Calculated properties

rev-vdW-DF2 predicts that *SiH₃N(CH₃)₂ decomposition to *N(CH₃)₂ + *SiH₃ over the Si-terminated (110) facet of Mo₃Si already covered by 16.3 O adatoms per nm² (in-plane cell area 1.35 nm²) (remark: the barrier may be too high, as the path starts above the reactants' lowest state; the surface itself rearranges; counts from the reactant's rearranged layer; the top may be too high, as its layer is in a higher form than the reactant's; the search may have missed a lower arrangement of the layer; may include a further rebuilding of the surface) has a N-Si distance in the transition state (breaking bond) of 2.43 Å, a magnitude of the transition state's imaginary frequency (rigid slab) of 100 cm-1, a net Bader charge on the adsorbate in the transition state of -0.19 e and a zero-point correction to the forward barrier of -0.05 eV.